Simulation summary

compound, symmetry, method, result
VWAsP, Pmn21, r²SCAN, bare plasma frequency ω_pl 1.68 eV; rms electron group velocity at E_F 1.97 ×10⁵ m/s; ρ_0 × λ 36.7 ×10⁻¹⁶ Ω m²; smallest intraband plasma frequency 1.55 eV; maximum plasma frequency 1.85 eV; resistivity–mean free path product along the best axis 32.0 ×10⁻¹⁶ Ω m²
C5H5NIBr, P-1, r2SCAN+rVV10, enthalpy of formation -0.06 eV per atom
Hg2TeO4, C2/c, r2SCAN+rVV10, enthalpy of formation -0.77 eV per atom
HfCo2P2, I4/mmm, r²SCAN, magnetization M 0.00 Bohr magnetons per atom
HgInUBr6, P-31c, r2SCAN+U, enthalpy of formation -1.07 eV per atom
CaLaCuSeS2, Cmcm, r2SCAN shifted to the HSE06 gap, a-axis refractive index at 589 nm 2.68; refractive index at 589 nm for light polarized along b 2.61; refractive index n in the crystallographic c direction at λ = 589 nm 2.68
PtSiBi, R-3m, r2SCAN+rVV10, real dielectric function ε_1(633 nm) -4.0; imaginary part of the dielectric constant at a wavelength of 633 nm 19
CaZrBi, I4/mmm, r2SCAN+rVV10, mean interband ε″ (800–2500 nm) 13